[DFT (r2SCAN)] molybdenum (Mo) (Im-3m, #229), Si_Mo + N_i defect complex, pair at 1.76 Å in a cell of 108 lattice sites, no bridging host atoms, 5 Mo in the first shell of N: minimum N-Mo distance = 2.01 Å